Calculated properties

When beryllium in place of an ruthenium atom in amorphous Ru37Ta37N26 (mean over sites) is calculated with PBEsol on r²SCAN geometries (remark: not checked against measurements; a learned potential made the glass; only 2 sites gave a value; sites were chosen for an easy hop of the host's atom), the Em into a neighbouring V_Ru is 0.82 eV.